ωB97X-D3(BJ) predicts that the transition state for the gas-phase ligand-exchange reaction SnH3Cl + AlH3 → SnH4 + AlH2Cl (singlet path) has a magnitude of the imaginary wavenumber of 158 cm⁻¹, an internuclear distance R(Sn–Al) of the additional bond between the two reactant fragments of 3.17 Å, a Mayer bond order for the additional inter-reactant Sn-Al bond of 0.17 and a Hirshfeld charge of the first reactant fragment of 0.12 e.

r2SCAN predicts that the vacancy–Ga complex (Vac_{O}–Ga_{Zn}) in B4 ZnO (net spin 1 μB at charge +2 and 0 μB at charge +1) (remark: one charge is never the lowest (negative U); the pair isn't bound at some charges; one charge would lose its carrier to a band; this method missed its lab check) has a trap level Et − Ev (+/2+) of -0.04 eV and a trap depth Ec − Et (+/2+) of 1.30 eV.

r2SCAN predicts that Zr on Al's site next to interstitial N in wurtzite AlN (space group P63mc) (charge 0) (remark: such values missed their lab check, which had only other elements) has an Al 2p XPS binding energy shift from the pristine host (initial-state approximation, one atom 5.8 Å away from the defect center) of 0.35 eV.

LAK on r2SCAN geometries predicts that an O atom (bonded to 4 In; 2.30 Å from the defect) at an O vacancy (charge +2; the missing O was bonded to 4 In; nearest metals In at 2.1 Å, In at 2.1 Å, In at 2.6 Å, In at 3.0 Å and In at 3.5 Å) in In2O3 (amorphous) (remark: such values missed their lab check; a learned potential made the glass) has a ¹⁷O quadrupole coupling C_Q (eQV_zz/h) of 2.87 MHz.

harmonic transition-state theory on rev-vdW-DF2 predicts that Al(C2H5)3* ⟶ Al(C2H5)2* + C2H5* on Al/Ir-terminated IrAl(110) with a prior C2H5 areal density of 3.9 per nm² (1.02 nm² cell) (remark: this method missed its lab check on clean surfaces' barriers; may be too fast, as any rise to the separated fragments isn't counted) has a log10(reaction probability per collision from the gas) at 300 °C, site blocking by the layer ignored of -0.5.

r2SCAN ΔSCF on r2SCAN+rVV10 geometries gives an O atom (bonded to H and P; donating an H bond to O; one of 2 alike) of intact adsorbed BuPO3H2 on Ru(0001) with a quarter monolayer of atomic oxygen adsorbed at hcp hollows in a (2×2) arrangement (coverage 0.57 per nm²) (remark: its lab check passed, but had no case like this) a BE(O 1s) relative to the Fermi edge with single-line experimental calibration of 532.74 eV.

HSE06 predicts that interstitial O in amorphous Ga-Zn oxide (Ga:Zn = 5:1) (mean over sites) (remark: a learned potential made the glass; not checked against measurements, and a related check on crystals missed) has a trap level Et − Ev (2-/0) of 1.72 eV.

BEEF-vdW on rev-vdW-DF2 geometries gives an ordered monolayer of the carboxylic acid C11H5F17O2 (R-COOH → RCOO* + ½ H2, R = 1H,1H,2H,2H-perfluorodecyl) on unmodified rhodium (111) (2.68 molecules per nm², 1 per cell) (remark: not checked against measurements) a grafting energy per molecule from the vapour onto the ungrafted surface (favourable when negative) of -1.46 eV and a bare-surface work function Φ0 of 5.36 eV.

DD-PBE0 on HSE06 geometries gives W incorporated on the Ti sublattice in rutile TiO2 (space group No. 136) (charge 0, spin 1, about Cs symmetry, nucleus: Ti with 6 O at 1.93 to 2.00 Å, 3.56 Å from the atom with the most spin) (remark: hardly checked against measurements for such a metal; the orbital term is left out, and may be large) an axial component of the ⁴⁷Ti hyperfine tensor, (A∥ − a_iso)/2 of -0.04 MHz.

harmonic transition-state theory on optB88-vdW//rev-vdW-DF2 predicts that the dissociation of SiH3N(C(CH3)(NCH(CH3)2))(CH(CH3)2)* into SiH2N(C(CH3)(NCH(CH3)2))(CH(CH3)2)* and H* on Co/Si-terminated CoSi2(110) (remark: the same calculation in rev-vdW-DF2 missed its lab check on barriers; it probably has a faster way to split) has a 300 °C reverse rate constant per site at unit coverages, log10(k/s⁻¹) of -0.8 and a log10 of the fraction of gas-phase collisions with the surface that lead to reaction at 300 °C of -2.9.

r2SCAN ΔSCF on r2SCAN+rVV10 geometries gives an Al atom (in C2H4Al; bonded to 2 C, and to 2 O of the surface) of the adsorbed product of the step O-AlEt2* → O-Al(CH2CH2)* + C2H6 (earlier: AlEt3 monomer binds at O-H and loses Et as C2H6) on (101) surface of α-cristobalite SiO2 with a single-silanol density of 4.9 nm⁻² (coverage 0.61 per nm²) (remark: its lab check passed, but had no case like this; its calibration, in a metal, may not carry over; the product may have lower forms) an Al 2p3/2 core ionization energy (relative to the vacuum level of the surface with no adsorbate, calibrated using one experimental peak) of 79.25 eV.

r2SCAN ΔSCF gives an In atom (with a share of the trapped electrons; neighbours O at 2.13, 2.29 and 2.35 Å; nearest metal Zn at 2.95 Å; 1.5 Å from the defect) at an O vacancy (charge 0; the missing O was bonded to 2 In and 2 Zn; nearest metals In at 1.5 Å, Zn at 2.0 Å, In at 2.5 Å, Zn at 2.5 Å and Zn at 3.3 Å) in amorphous ternary oxide containing indium and zinc in a mole ratio of 1 to 5 (remark: not checked against measurements; a learned potential made the glass; includes a lasting rearrangement of the glass) an In 3d binding energy relative to the average for indium in the defect-free film of -0.06 eV.